formula  space group  system  functional  remark  result
monoclinic (P21/c) ZrO2 with Fe on 6.25% of the cation sites and compensating vacancies on 1.56% of the O sites  -  stress-free, one quasi-random Zr30Fe2O63 cell  r2SCAN+rVV10  not checked against measurements  relative energy with respect to the ferroelectric Pca2_1 phase -36.8 meV per formula unit
atomic Cl adsorbed on fluorinated rutile SnO2(110), with 4.7 terminal F and 4.7 bridging F per nm²  -  0.78/nm² coverage  r2SCAN+rVV10  -  Q$_{Bader}$(adsorbate), net 0.00 e; vacuum level shift ΔE$_{vac}$ due to adsorption 0.00 eV; absolute Hirshfeld spin moment of the adsorbate 0.94 μ_B
α-cristobalite SiO2(101) with 4.9 single silanols per nm²  -  etch step (*O)2SiF2 + CHF3(g) → (*O)SiF3 + *OCHF2 (CHF3 breaking the Si-O back bond; once the site has reacted with 1 HF), 1.63 nm² cell  r2SCAN+rVV10  charges from the smooth valence density  Bader charge of the reacting Si atom at the transition state 3.29 e; Bader charge of the reacting O atom at the transition state -1.54 e; Bader charge of the reacting C atom at the transition state 1.65 e; Bader charge of the reacting F atom at the transition state -0.83 e
hydrogen–vacancy complex (one H in V_O) in amorphous InGaZnO$_{4}$ quenched at a rate of 270 K ps⁻¹  -  averaged over sites  DFT (r2SCAN)  a learned potential made the glass; not checked against measurements  ΔE per H for filling the vacancy from H$_{2}$(g), q = 0 (empty) → +1 (filled), E$_{F}$ = E$_{CBM}$ (negative = favorable) -0.65 eV; ΔE per H for filling the vacancy from H$_{2}$(g), q = +2 (empty) → +1 (filled), E$_{F}$ = E$_{CBM}$ (negative = favorable) -0.41 eV
SiClF$_{2}$_ad → SiClF_ad + F_ad on PtSi (011) (Si-terminated, axes b < a < c)  -  -  harmonic transition-state theory on RPBE//rev-vdW-DF2  -  lg(k$_{fwd}$/s⁻¹) at 200 °C 2.7; lg(k$_{fwd}$/s⁻¹) at 300 °C 4.5; lg(k$_{fwd}$/s⁻¹) at 400 °C 5.7; common logarithm of the rate constant of the back reaction in s⁻¹ per site, at 300 °C and unit coverages 4.2
H-free amorphous silicon oxycarbide with 9 at.% C (Si$_{42}$C$_{10}$O$_{64}$ model)  -  reaction Si-O + H2O → Si-OH + H-O of one molecule with one Si-O bond, one bond chosen as representative, 1.63 Å long, coordination 4 O at the attacked Si and 2 Si at the leaving O, angle at that O 134°  rev-vdW-DF2 on r2SCAN+rVV10 geometries  not checked against measurements; the glass is a bond-switching model  pre-reactive complex energy relative to the separated reactants (free molecule and empty glass) -0.03 eV
amorphous In-Zn oxide (In:Zn = 1:3)  -  In atom (bonded to 6 O; 3.59 Å from the defect) at interstitial H (charge -1; as H on metal; nearest metals Zn at 1.6 Å, Zn at 1.8 Å, In at 2.2 Å, Zn at 2.6 Å and Zn at 3.4 Å)  DFT (r2SCAN)  not checked against measurements; a learned potential made the glass; usually not the lowest form at this charge; includes a lasting rearrangement of the glass; without the cell's charged background, about 0.2 eV higher per unit of positive charge; with the core hole its sign may differ  In 1s binding energy shift in the initial-state approximation, relative to the In mean in the pristine film 0.46 eV; initial-state contribution to the In 1s binding energy shift, referenced to the same atom with no defect present 0.12 eV
baddeleyite-type HfO$_{2}$  -  F$_{\mathrm{i}}$-H$_{\mathrm{i}}$ complex, defect charge -1, electron spin 1/2, point symmetry ~C1  DD-PBE0 on HSE06 geometries  this charge is never the stable one  sum of F atomic spin populations 0.00 electrons; sum of H atomic spin populations 0.01 electrons; sum of Hf atomic spin populations 0.65 electrons; sum of O atomic spin populations 0.34 electrons
clean wz-ZnO(10$\bar{1}$0) surface  -  C atom (in C3H8N; bonded to 2 H, N and C) of the adsorbed product of the step Hf(NEtMe)4 → Hf(NEtMe)3* + NEtMe*, adsorption density 0.75 nm⁻²  r2SCAN ΔSCF on r2SCAN+rVV10 geometries  not checked against measurements; the product may have lower forms  ΔBE(C 1s) vs. gas-phase TEMAHf (reference C bonded to 2 H, N and C) -0.68 eV; initial-state part of the C 1s shift (relative to C bonded to 2 H, N and C in gaseous Hf(NEtMe)4) 0.45 eV; final-state (screening) part of the C 1s shift (relative to C bonded to 2 H, N and C in gaseous Hf(NEtMe)4) -1.13 eV
Ru interstitial in a-SiBCN with 8% H  -  q = +2, midgap Fermi level, mean over the most stable site in each supercell  HSE06 on r2SCAN geometries  not checked against measurements; the glass is a bond-switching model; the guest binds to a flaw of the glass in some cells; the glass settled further in some cells  solution energy with a gas-phase Ru atom as reference -3.67 eV
elementary step CH$_{3}$CH$_{2}$OH* + Cl* → CH$_{3}$CH$_{2}$O* + HCl* on Rh(111)  -  -  r2SCAN+rVV10//rev-vdW-DF2  not checked against measurements; the slab's lower magnetic state isn't used  reaction energy with each species adsorbed separately 1.39 eV
fluorinated bixbyite In2O3(111), with 3.4 bridging F per nm²  -  etch step HBr(g) → Br (on 3 In) + H (on 1 O) (HBr splitting its H-Br bond, starting over In and O), 1.78 nm² cell  RPBE//r2SCAN+rVV10  not checked against measurements  E$_{rxn}$ (product minus isolated reactants) -1.16 eV
dissociation of adsorbed Al(C$_{2}$H$_{5}$)$_{2}$(acac) into adsorbed Al(C$_{2}$H$_{5}$)$_{2}$ and adsorbed acac on Al/Ir-terminated IrAl(110)  -  acac: acetylacetonate  rev-vdW-DF2  this method missed its lab check; a bond is so stretched that an adsorbate may be little more than its pieces; the barrier may be far too high, as the path may not begin at the reactant's lowest pose  reaction barrier measured from the adsorbed reactant 0.87 eV
O_i near the a-Al$_{2}$O$_{3}$/a-InGa$_{3}$Zn$_{2}$O$_{8}$ interface  -  depth of 2.9 Å in amorphous Al$_{2}$O$_{3}$ from interface 2, 2 O neighbor(s) in charge state +2, 3 Al neighbor(s) in charge state -2  hybrid DFT (HSE06)  one site in one model; this method missed its lab check; includes rebonding  vertical charge transition level above the VBM of amorphous InGa$_{3}$Zn$_{2}$O$_{8}$ (charge +1 → 0) 3.53 eV; E$_{relax}$ after vertical transition (+1 → 0) 1.92 eV; configuration-coordinate difference ΔQ between the +1 and 0 charge states 8.0 amu^½ Å
Si(100)-(2×1), with one H on each dimer atom  -  GeH4 adsorbed, 1.18 nm² cell, gas at 10 Pa  transition-state theory on r2SCAN+rVV10  not checked against measurements  base-10 logarithm of the equilibrium fractional coverage of the intact adsorbate at 250 °C, without reactions -8.9
tetragonal Al3 Os2  I4/mmm, tetragonal  exactly stoichiometric  RPBE + transition-state theory with r2SCAN vibrations  the same calculation in r2SCAN missed its lab check on diffusion in compounds; uses lower magnetic states in which it wasn't relaxed; a lower path may exist  E$_{a}$ of Al net-transport diffusivity (not tracer) at 300 °C, ⊥ c 3.04 eV; log10 of the mass-transport (not tracer) diffusion coefficient of Al in cm²/s at 100 °C in the basal plane -42.4; log10 of the mass-transport (not tracer) diffusion coefficient of Al in cm²/s at 300 °C in the basal plane -28.0; log10 of the mass-transport (not tracer) diffusion coefficient of Al in cm²/s at 400 °C in the basal plane -24.1
gas-phase dissociative electron attachment e⁻ + ZrPhCl3 → ZrCl3 + Ph⁻  -  -  ωB97M-V//ωB97X-D3(BJ)  not checked against measurements  thermochemical threshold E$_{th}$(0 K) 2.29 eV
the reaction H2* → 2 H* on Mo(110) precovered with 6.2 Br per nm²  -  1.12 nm² cell  harmonic transition-state theory on rev-vdW-DF2  this method missed its lab check on clean surfaces' barriers  lg(k$_{fwd}$/s⁻¹) at 200 °C 12.9; lg(k$_{fwd}$/s⁻¹) at 300 °C 12.9; lg(k$_{fwd}$/s⁻¹) at 400 °C 12.9; common logarithm of the rate constant of the back reaction in s⁻¹ per site, at 300 °C and unit coverages 5.5; log10(s$_{r}$) at 300 °C, with s$_{r}$ the reactive sticking coefficient without blocking by the layer 0.0
gaseous AlH2F  -  name: fluorodihydridoaluminium  B2GP-PLYP-D3(BJ)//ωB97X-D3(BJ)  not checked against measurements  EA_adiab 0.27 eV; anion vertical detachment energy 1.09 eV
gas-phase EI fragmentation RuO$_{2}$F$_{2}$ + e⁻ → [RuO$_{2}$F]⁺ + F + 2e⁻  -  -  r2SCAN-D4//ωB97X-D3(BJ)  not checked against measurements; the double hybrid and the other functionals disagree; a ground state's spin is unsure  thermochemical threshold E$_{th}$(0 K) 13.95 eV
unsupported (100) thin film of brookite-phase TiO$_{2}$ with 6 cation layers  -  indices based on a 9.2 × 5.4 × 5.1 Å unit cell, +2% in-plane biaxial strain, no adsorbates  HSE06 on r2SCAN+rVV10 geometries  not checked against measurements; the k-mesh can miss a band edge  bulk-referenced electron affinity (average of the two surfaces) 5.00 eV
3C-SiC  F$\bar{4}$3m, cubic  Mn$_{\mathrm{Si}}$, most stable configuration of each charge state  hybrid DFT (HSE06)  not checked against measurements  change in defect formation energy at -1.5% volumetric strain under hydrostatic deformation, charge state 0 65 meV; change in defect formation energy at +1.5% volumetric strain under hydrostatic deformation, charge state 0 -66 meV; formation energy relative to the unstrained crystal at -2% biaxial strain in the (001) plane, most stable orientation, defect charge 0 -76 meV; formation energy relative to the unstrained crystal at +2% biaxial strain in the (001) plane, most stable orientation, defect charge 0 -214 meV; ΔE$_{form}$ (-1% strain, uniaxial stress ∥ [110], q = 0, most stable orientation) -17 meV; ΔE$_{form}$ (+1% strain, uniaxial stress ∥ [110], q = 0, most stable orientation) -79 meV
Hhfac adsorbed on Ru(0001)  -  Hhfac: hexafluoroacetylacetone (enol)  detailed balance with unit sticking on optB88-vdW//rev-vdW-DF2  the same calculation in rev-vdW-DF2 missed its lab check on binding energies  log10 k$_{des}$(200 °C) in s⁻¹ -4.9; log10 k$_{des}$(300 °C) in s⁻¹ -0.7; log10 k$_{des}$(400 °C) in s⁻¹ 2.2
layer of Cl(ads) on (Mo,N)-terminated β-Mo$_{2}$N(001)  -  surface cell area 1.08 nm²  optB88-vdW//rev-vdW-DF2  not checked against measurements  average formation energy per adsorbate at a coverage of 0.9 nm⁻², relative to gas-phase Cl$_{2}$ -2.85 eV; average formation energy per adsorbate at a coverage of 3.7 nm⁻², relative to gas-phase Cl$_{2}$ -2.85 eV; average formation energy per adsorbate at a coverage of 5.6 nm⁻², relative to gas-phase Cl$_{2}$ -2.83 eV; average formation energy per adsorbate at a coverage of 6.5 nm⁻², relative to gas-phase Cl$_{2}$ -2.71 eV; average formation energy per adsorbate at a coverage of 7.4 nm⁻², relative to gas-phase Cl$_{2}$ -2.59 eV; average formation energy per adsorbate at a coverage of 9.3 nm⁻², relative to gas-phase Cl$_{2}$ -2.40 eV